Within r2SCAN+rVV10, HfO2 (polar orthorhombic Pca2₁) doped with Eu on 6.25% of the cation sublattice and charge-balanced by vacancies on 1.56% of O sites (stress-free, Hf30Eu2O63 SQS supercell, one configuration) is found to have a CN_eff(Eu) of 6.4, an average length of bonds to Eu of 2.303 Å, a CN_eff(Hf) of 6.7, an average length of bonds to Hf of 2.129 Å, a CN_eff(O) of 3.4 and an average length of bonds to O of 2.134 Å.